Simulation summary

- monoclinic hafnia (space group P2₁/c), substitutional tin on the hafnium site paired with a nitrogen interstitial, charge +2, spin 1/2, about C1 symmetry, nucleus: O with 1 N at 1.34 Å and 2 Hf at 2.19 to 2.26 Å, 1.34 Å from the atom with the most spin: DD-PBE0 on HSE06 geometries a_iso(¹⁷O) -16.9 MHz, uniaxial hyperfine constant b of the oxygen-17 nucleus (A∥ = a + 2b) -28.5 MHz, ¹⁷O quadrupole coupling constant -11.3 MHz, spin density integrated over the atom's Voronoi cell 0.150 electrons
- α-cristobalite SiO2(101) with 4.9 single silanols per nm², band of the O-H stretch of hydrogen-bonded OH bonded to Si (the lower in wavenumber of 2 such; one mode per cell) at the reacting site before the step In-O-H* + HfCl4 → In-O-HfCl3* + HCl (earlier: InMe3 binds at O-H and loses Me as CH4, then H2O replaces the grafted group's Me with OH, releasing CH4 (twice)), 1.6 nm² cell: r2SCAN+rVV10 (remark: such values missed their lab check in r2SCAN+rVV10) harmonic vibrational frequency 3330 cm-1, harmonic wavenumber ν̃ of the deuterated analogue (D instead of H) 2432 cm-1